Computed values

* H interstitial near the Al₂O₃/Al₀.₂₅Ga₀.₇₅N(0001) interface, 1.4 Å into the amorphous Al2O3 from interface 1, the Ga face, (0001), of Al0.25Ga0.75N against Al2O3, bonded to 1 H at charge +1, bonded to 1 Al + 1 Ga at charge -1: HSE (remark: one site in one model; a metastable level; the defect moves or rebonds away from this site; this method missed its lab check) transition level above valence band of Al0.25Ga0.75N (+1/0) 3.22 eV, transition level below conduction band of Al0.25Ga0.75N (+1/0) 0.49 eV, transition level above valence band of amorphous Al2O3 (+1/0) 3.56 eV, transition level below conduction band of amorphous Al2O3 (+1/0) 1.87 eV